Computed values

Compound & Symmetry & System & Method & Remark & Result \\
\hline
CuCoNi2Al4 & Pmmm & +2% uniaxial strain along [010] & PET-OMat-S (machine-learned potential) & - & volume per atom 12.2 Å³/atom \\
ordered In0.25Ga0.75S & P3m1 & - & PBE+D3(BJ) & without LO-TO splitting & maximum zone-center phonon frequency (no LO-TO splitting) 355 cm^-1 \\